a-InGaZnO4 model prepared by cooling at 3 K/ps, In atom (bonded to 5 O at 2.06 to 2.31 Å) (the lower in coupling of 2 such), no defects, quench #5 by HSE06 on r2SCAN geometries (remark: such values missed their lab check, which had only other elements; a learned potential made the glass) → quadrupole coupling C_Q of ¹¹⁵In 209 MHz
non-crystalline In-Zn oxide of metal composition In:Zn = 2:1, In atom (bonded to 5 O; 2.97 Å from the defect) at interstitial H (charge -1; as H on metal; nearest metals In at 1.9 Å, In at 1.9 Å, In at 3.0 Å, In at 3.1 Å and In at 3.4 Å) by LAK on r2SCAN geometries (remark: such values missed their lab check, which had only other elements; a learned potential made the glass; the structure isn't a minimum in HSE06; usually not the lowest form at this charge; the sign means little, as η is near 1) → quadrupole coupling C_Q of ¹¹⁵In -141 MHz
amorphous 4:1:1 indium-gallium-zinc oxide, In atom (bonded to 5 O at 2.05 to 2.16 Å), no defects, quench #3 by r2SCAN with semicore states (remark: such values missed their lab check, which had only other elements; a learned potential made the glass) → quadrupole coupling C_Q of ¹¹⁵In 196 MHz
amorphous 3:1:1 indium-gallium-zinc oxide, In atom (neighbours O at 2.09, 2.10, 2.19, 2.22, 2.32 and 2.62 Å; nearest metal Zn at 2.98 Å; 3.04 Å from the defect) at interstitial H (charge +1; as a hydroxyl; nearest metals In at 2.6 Å, In at 2.6 Å, In at 3.0 Å, Ga at 3.2 Å and In at 3.8 Å) by LAK on r2SCAN geometries (remark: such values missed their lab check, which had only other elements; a learned potential made the glass) → quadrupole coupling C_Q of ¹¹⁵In 293 MHz, field-gradient asymmetry η 0.55
a-In2O3, In atom (bonded to 5 O; 2.71 Å from the defect) at an O vacancy (charge 0; the missing O was bonded to 4 In; nearest metals In at 1.6 Å, In at 2.1 Å, In at 2.1 Å and In at 2.7 Å) by r²SCAN (remark: such values missed their lab check, which had only other elements; a learned potential made the glass; it may ionize in a larger cell) → quadrupole coupling C_Q of ¹¹⁵In 342 MHz, field-gradient asymmetry η 0.29
amorphous In-Ga-Zn oxide (In:Ga:Zn = 5:1:3), In atom (bonded to 5 O at 1.99 to 2.46 Å), defect-free, quenched sample 4 by LAK on r2SCAN geometries (remark: such values missed their lab check, which had only other elements; a learned potential made the glass) → quadrupole coupling C_Q of ¹¹⁵In -395 MHz
non-crystalline In-Ga oxide of metal composition In:Ga = 3:1, In atom (bonded to 6 O; 3.85 Å from the defect) at interstitial H (charge +1; as a hydroxyl; nearest metals In at 2.5 Å, In at 2.6 Å, In at 2.8 Å, In at 2.9 Å and In at 2.9 Å) by HSE06 on r2SCAN geometries (remark: such values missed their lab check, which had only other elements; a learned potential made the glass) → quadrupole coupling C_Q of ¹¹⁵In 170 MHz
amorphous In-Ga-Zn oxide (In:Ga:Zn = 2:1:1), In atom (bonded to 5 O; 3.26 Å from the defect) at interstitial H (charge -1; as H on metal; nearest metals Zn at 1.7 Å, Zn at 1.8 Å, In at 2.1 Å, In at 3.1 Å and In at 3.3 Å) by HSE06 on r2SCAN geometries (remark: such values missed their lab check, which had only other elements; a learned potential made the glass; usually not the lowest form at this charge) → quadrupole coupling C_Q of ¹¹⁵In 358 MHz
amorphous 1:1:4 indium-gallium-zinc oxide, In atom (bonded to 5 O; to 6 O without the defect; 2.69 Å from the defect) at interstitial H (charge -1; as a hydroxyl; nearest metals Zn at 2.2 Å, Zn at 2.7 Å, In at 2.7 Å, Zn at 2.7 Å and Zn at 2.8 Å) by HSE06 on r2SCAN geometries (remark: such values missed their lab check, which had only other elements; a learned potential made the glass; it may ionize in a larger cell; metals trap two of the electrons, and in HSE06 such forms are almost never as stable as charge +1; the sign means little, as η is near 1) → quadrupole coupling C_Q of ¹¹⁵In 159 MHz
amorphous In-Ga-Zn oxide (In:Ga:Zn = 10:1:1), In atom (bonded to 5 O; 3.22 Å from the defect) at an O vacancy (charge 0; the missing O was bonded to 2 In and 1 Ga; nearest metals Ga at 1.8 Å, In at 2.1 Å, In at 2.6 Å, In at 3.1 Å and In at 3.2 Å) by LAK on r2SCAN geometries (remark: such values missed their lab check, which had only other elements; a learned potential made the glass; it may ionize in a larger cell) → quadrupole coupling C_Q of ¹¹⁵In -298 MHz
amorphous 1:3:2 indium-gallium-zinc oxide, In atom (with a share of the trapped electrons; neighbours O at 2.23, 2.36 and 2.37 Å; nearest metal Ga at 3.01 Å; 3.85 Å from the defect) at interstitial H (charge -1; as a hydroxyl; nearest metals Ga at 2.4 Å, Ga at 2.5 Å, Ga at 2.5 Å, Ga at 2.7 Å and In at 3.3 Å) by LAK on r2SCAN geometries (remark: such values missed their lab check, which had only other elements; a learned potential made the glass; it may ionize in a larger cell; metals trap two of the electrons, and in HSE06 such forms are almost never as stable as charge +1) → quadrupole coupling C_Q of ¹¹⁵In 244 MHz, field-gradient asymmetry η 0.79
amorphous 5:1:6 indium-gallium-zinc oxide, In atom (bonded to 5 O; 2.73 Å from the defect) at interstitial H (charge -1; as H on metal; nearest metals Zn at 1.6 Å, Zn at 1.7 Å, In at 2.7 Å, In at 3.4 Å and Ga at 3.6 Å) by LAK on r2SCAN geometries (remark: such values missed their lab check, which had only other elements; a learned potential made the glass; usually not the lowest form at this charge; includes a lasting rearrangement of the glass) → quadrupole coupling C_Q of ¹¹⁵In 136 MHz
amorphous In-Ga-Zn oxide (In:Ga:Zn = 3:1:2), In atom (bonded to 6 O at 2.13 to 2.40 Å), defect-free, quenched sample 7 by r²SCAN (remark: such values missed their lab check, which had only other elements; a learned potential made the glass) → quadrupole coupling C_Q of ¹¹⁵In 209 MHz, field-gradient asymmetry η 0.75
amorphous In-Ga-Zn oxide (In:Ga:Zn = 4:2:3), In atom (bonded to 6 O at 2.10 to 2.38 Å), defect-free, quenched sample 4 by r2SCAN with semicore states (remark: such values missed their lab check, which had only other elements; a learned potential made the glass) → quadrupole coupling C_Q of ¹¹⁵In -172 MHz
amorphous 1:4:1 indium-gallium-zinc oxide, In atom (bonded to 6 O at 2.01 to 2.39 Å), no defects, quench #1 by HSE06 on r2SCAN geometries (remark: such values missed their lab check, which had only other elements; a learned potential made the glass) → quadrupole coupling C_Q of ¹¹⁵In -343 MHz